Calculated properties

K2CdSnS4 in C2, (100) surface, 14.2 Å film | DFT-HSE06 | EA: 3.46 eV
Sc3ZrCo8 in #160 | DFT-r2SCAN | lattice parameter a: 4.804 Å | unit-cell edge length c: 23.52 Å
Fe2Co2Pd3Ni in #10 | DFT-PBEsol | electronic density of states near the Fermi level (within about 0.4 eV): 0.932 states/eV per atom | spin polarization near E_F: -66.30 % | largest local spin magnetic moment μ_spin: 2.918 Bohr magnetons
In7NAs6 in #160, v(In)× defect (site 2 of 7), 42-atom supercell, referenced to the pure elements | DFT (LDA) (remark: doubtful: it includes the strain energy of another functional's geometry) | E_form: 2.57 eV
In5Al2PAs6 in I-4m2 | DFT-r2SCAN | lattice parameter a: 4.207 Å | unit-cell edge length c: 41.69 Å
Ti2TaMo2 in #166, (0001)-oriented surface, 9.2 Å thick | DFT (LDA) | vacuum work function: 3.85 eV
NaP4N7 in #15 | DSH | calculated largest spacing between adjacent energy levels near the Fermi level: 7.001 eV | calculated ε(lowest unoccupied) − ε(highest occupied): 7.001 eV
ordered Hf0.75Zr0.25Fe in #123, (110)-oriented surface, 11.0 Å thick | WC (remark: doubtful: it includes the strain energy of another functional's geometry) | surface energy: 2.60 J m-2